DFT results

Q: What does r2SCAN+U give for Al₂MoO₆ (P4₂/mnm)?
A: The G is 137 GPa and the modulus of elasticity in tension is 344 GPa.

Task: estimate the r2SCAN+rVV10 result for Tl2ThTe3 (C2/m).
Answer: G 15 GPa and modulus of elasticity in tension 40 GPa

Q: What does r2SCAN+rVV10 give for TlSe-type In₀.₅Ga₀.₅Te (I4/mcm)?
A: The G is 17 GPa and the modulus of elasticity in tension is 41 GPa.

Task: estimate the DFT (r2SCAN) result for Ba3Sr2Ta4O15 (P-3m1).
Answer: G 58 GPa and modulus of elasticity in tension 151 GPa

Q: What does DFT (r2SCAN) give for Mg₂Rh (I4/mmm)?
A: The G is 47 GPa and the modulus of elasticity in tension is 116 GPa.

Task: estimate the DFT (r2SCAN) result for Zn₂Ta₂O₇ (Fd-3m).
Answer: G 82 GPa and modulus of elasticity in tension 210 GPa

Task: estimate the r2SCAN+rVV10 result for AuIn₃₁Sn₁₆S₁₆ (P1).
Answer: G 17 GPa and modulus of elasticity in tension 45 GPa

Q: What does DFT (r2SCAN) give for Ni₂SiP (Pbca)?
A: The G is 77 GPa and the modulus of elasticity in tension is 201 GPa.

Task: estimate the DFT-PBEsol result for Nd₃B₂N₄ (Immm).
Answer: G 96 GPa and modulus of elasticity in tension 240 GPa

Q: What does r2SCAN+U give for BiZn₄Cr₃(P₂O₇)₄ (P1)?
A: The G is 40 GPa and the modulus of elasticity in tension is 103 GPa.

Task: estimate the DFT (r2SCAN) result for ordered Hg₀.₅Zn₀.₅Se (I-42d).
Answer: G 21 GPa and modulus of elasticity in tension 56 GPa

Task: estimate the r2SCAN+rVV10 result for Sc₃SbTe₃ (I4₁32).
Answer: G 32 GPa and modulus of elasticity in tension 79 GPa

Q: What does DFT (r2SCAN) give for Ta₂Nb₃C₄ (C2/m)?
A: The G is 172 GPa and the modulus of elasticity in tension is 426 GPa.

Q: What does DFT (r2SCAN) give for Li₅Cu₂Ni₃O₁₀ (P-1)?
A: The G is 80 GPa and the modulus of elasticity in tension is 201 GPa.

Q: What does r2SCAN+rVV10 give for Cd₄BeSe₅ (I-4)?
A: The G is 19 GPa and the modulus of elasticity in tension is 53 GPa.

Task: estimate the r2SCAN+rVV10 result for CaIn₂P₂ (P6₃/mmc).
Answer: G 40 GPa and modulus of elasticity in tension 99 GPa